{"formula": "baddeleyite-type hafnium oxide", "case": "P atom occupying a Hf lattice site (P(Hf)), 1E20 defects/cm3 of charge -1, P relaxes away from the ideal site, phonon scattering by carriers not included", "xc": "PBEsol (partly with r²SCAN force constants) + T-matrix and Boltzmann transport", "remark": "the same calculation in r2SCAN missed its lab check on dopants that give free carriers; the defect's scattering is probably a little low; the host's anharmonic force constants fit less well than usual", "mean inverse phonon lifetime at 1.5 THz from defect-induced force-constant changes alone [ns⁻¹]": 3.2, "mean inverse phonon lifetime at 2 THz from defect-induced force-constant changes alone [ns⁻¹]": 15, "mean inverse phonon lifetime at 3 THz from defect-induced force-constant changes alone [ns⁻¹]": 64, "mean inverse phonon lifetime at 4 THz from defect-induced force-constant changes alone [ns⁻¹]": 66, "mean inverse phonon lifetime at 6 THz from defect-induced force-constant changes alone [ns⁻¹]": 76, "mean inverse phonon lifetime at 8 THz from defect-induced force-constant changes alone [ns⁻¹]": 98}
{"formula": "interstitial F in loosely packed, low-density amorphous InGaZnO4 (4.75 g/cm³)", "case": "site of a twofold-coordinated fluoride anion at charge -1, F–Zn distances of 1.94 and 2.05 Å, Fermi energy at the conduction band edge, with respect to ½F2", "xc": "HISS", "remark": "a learned potential made the glass; not checked against measurements; one site in one model", "formation energy in charge state -1 [eV]": -3.64}
{"formula": "Heusler Pd2ZrAl", "sg": "Fm-3m", "case": "r2SCAN structure", "xc": "r²SCAN + spin-orbit coupling", "remark": "the lattice has imaginary phonons at 295 K in one or more functionals", "resistivity–mean free path product, constant-λ approximation [×10⁻¹⁶ Ω m²]": 11.3}
{"formula": "TiO2 in the rutile structure with Zr occupying 1 of the Ti sites in 8 formula units", "case": "stress-free, space group C2/m, the ideal rutile cell's axes a ≤ b, single domain at 0 K and fixed strain", "xc": "LDA", "remark": "the same calculation in r2SCAN+rVV10 missed its lab check; undoped rutile TiO2 comes out much too soft", "minimum principal static relative permittivity": 134, "intermediate principal static dielectric constant": 152, "maximum principal static relative permittivity": 243}